- SnSi$_{4}$Ge$_{5}$ (Imm2): GGA-PBEsol enthalpy of formation 0.05 eV atom⁻¹